Calculations on SiHCl3* dissociating to SiHCl2* + Cl* on Co/Si-terminated CoSi(100) at 1.3 iPr-amd/nm² (1.56 nm² cell, iPr-amd: N,N'-diisopropylacetamidinate) with rev-vdW-DF2 (remark: this method missed its lab check on clean surfaces' barriers; the saddle is mainly another motion than the bond's breaking; it binds differently on the clean surface; the clean surface's cell may differ in width) yield a difference in gas-referenced transition-state energy between the covered and clean surfaces (covered − clean) of 0.73 eV.

Calculations on the elementary step HCHO* → CH2* + O* on F-covered Mo(110) with 10.7 preadsorbed F atoms per nm² (cell cross-section 1.12 nm^2) with rev-vdW-DF2 (remark: this method missed its lab check on clean surfaces' barriers; the layer has a lower arrangement that the search missed; the layer rearranges into a higher form than its reference, and a lower one may exist) yield a difference in gas-referenced transition-state energy between the covered and clean surfaces (covered − clean) of 0.38 eV.

With optB88-vdW//rev-vdW-DF2, we obtain for the elementary step Pt(CO)* → CO* + Pt* on an Si-terminated PtSi(011) slab (lattice setting b < a < c) carrying 15.8 preadsorbed Si per nm² (cell cross-section 1.58 nm^2) (remark: the same calculation in rev-vdW-DF2 missed its lab check on clean surfaces' barriers; the search may have missed a lower arrangement of the layer) a difference in gas-referenced transition-state energy between the covered and clean surfaces (covered − clean) of -0.97 eV.

Calculations on the reaction Ru(dmpd)2* → Ru(CH3C(CH2)CHC(CH2)CH2)(dmpd)* + H* on Ru(10-15) precovered with 1.2 dmpd per nm² (1.69 nm² cell, dmpd: 2,4-dimethylpentadienyl) with rev-vdW-DF2 (remark: this method missed its lab check on clean surfaces' barriers; it binds differently on the clean surface) yield a difference in gas-referenced transition-state energy between the covered and clean surfaces (covered − clean) of 1.10 eV.

With optB88-vdW//rev-vdW-DF2, we obtain for the reaction Ni(acac)2* → Ni(CH3C(O)CHC(CH2)O)(acac)* + H* on Ni/Si-terminated NiSi(111) precovered with 7.8 Ni per nm² (1.54 nm² cell, acac: acetylacetonate) (remark: the same calculation in rev-vdW-DF2 missed its lab check on clean surfaces' barriers; it binds differently on the clean surface) a difference in gas-referenced transition-state energy between the covered and clean surfaces (covered − clean) of 0.10 eV.

With r2SCAN+rVV10//rev-vdW-DF2, we obtain for the reaction CH3OH* → CH3* + OH* on Ir(111) precovered with 2.9 CH2CHCH2 per nm² (1.03 nm² cell) (remark: the same calculation in rev-vdW-DF2 missed its lab check on clean surfaces' barriers; the program warned about an electronic state; a lower path, on which other bonds change too, may exist; it binds differently on the clean surface) a difference in gas-referenced transition-state energy between the covered and clean surfaces (covered − clean) of -0.07 eV.

Calculations on the reaction Al(CH3)3* → Al(CH3)2* + CH3* on Al-terminated RuAl(100) precovered with 3.1 (Cp) per nm² (cell cross-section 1.61 nm^2) with optB88-vdW//rev-vdW-DF2 (remark: the same calculation in rev-vdW-DF2 missed its lab check on clean surfaces' barriers; the barrier may be far too high, as the path may not begin at the reactant's lowest pose; it binds differently on the clean surface; the clean surface's cell may differ in width) yield a difference in gas-referenced transition-state energy between the covered and clean surfaces (covered − clean) of 1.41 eV.

Calculations on the surface step Al(CH3)2Cl(ads) → Al(CH3)Cl(ads) + CH3(ads) on Al/Ni-terminated NiAl(110) with a preadsorbed CH3 coverage of 7.5 nm⁻² (cell cross-section 0.94 nm^2) with RPBE//rev-vdW-DF2 (remark: the layer has a lower arrangement that the search missed; the barrier may be far too high, as the path may not begin at the reactant's lowest pose; the saddle has no imaginary mode on a rigid slab; the layer rearranges into a higher form than its reference, and a lower one may exist; it binds differently on the clean surface) yield a difference in gas-referenced transition-state energy between the covered and clean surfaces (covered − clean) of 2.40 eV.